Simulation summary

diffusion of the interstitial C along the coincidence interface of tetragonal MoSi2(110) with two sheets of graphene, matched at 4:13 surface cells, rotated by 13.9°, graphene strained by 2.1% and 1.8% by rev-vdW-DF2 (remark: the same calculation in r2SCAN missed its lab check; an idealized interface) -> segregation energy relative to the same defect in bulk MoSi₂ (negative = favourable) -3.50 eV
diffusion of the pair of substitutional Ta and a vacancy on Si sites along the coincidence interface of tetragonal MoSi2(110) with Ti-terminated TiN(111), matched at 4:9 surface cells, rotated by 0.1°, TiN strained by 0.9% and 0.6% by PBEsol (remark: the same calculation in r2SCAN missed its lab check; an idealized interface; may be too low, as the bulk's cell is small) -> segregation energy relative to the same defect in bulk MoSi₂ (negative = favourable) -1.29 eV
diffusion of the interstitial N along the coincidence interface of tetragonal MoSi2(110) with Ru(0001), matched at 7:19 surface cells, rotated by 4.2°, Ru strained by 1.6% and 1.3% by PBEsol (remark: the same calculation in r2SCAN missed its lab check; an idealized interface) -> segregation energy relative to the same defect in bulk MoSi₂ (negative = favourable) -2.40 eV
diffusion of the interstitial N along the coincidence interface of tetragonal MoSi2(110) with N-terminated WC-type TaN(0001), near-coincidence 4:9 cell, rotated through 0.1°, TaN layer under 2.8% and 2.5% in-plane strain by PBEsol (remark: the same calculation in r2SCAN missed its lab check; an idealized interface; some host atoms leave their sites in the lowest form) -> segregation energy relative to the same defect in bulk MoSi₂ (negative = favourable) -3.32 eV